DFT-r2SCAN predicts that Sr3MgGa3 in Cmcm has a resistivity times mean free path along worst axis of 57.5 ×10⁻¹⁶ Ω m² and a spin polarisation of current of -25 %. r²SCAN+U shifted to the HSE06 gap gives Zn2MnO4 in P4322 a refractive index at 589 nm (across c) of 2.35 and a refractive index at 589 nm (along c) of 2.33.